Simulation summary

Sr2BH4I3 (P3m1) was studied in HSE06, where its theoretical least direct gap equals 5.06 eV.